Simulation summary

We ran r²SCAN on the (111) surface of cubic GaSi23 [Pm-3n] (Si termination above 3 Si and, on the other side, Si termination above Ga and 3 Si) and found that its mean surface energy is 1.05 J/m² and its mean tensile surface stress averaged over directions is -0.7 N/m.